Computed values

1. Zn2BaAs2, (101)-oriented film, thickness ≈ 8 Å, indices referred to the ordered cell: DFT-PBE calculated electronic band gap 0.6 eV
2. HfC, (001)-oriented film, ~12 Å thick: WC calculated electronic band gap 0.0 eV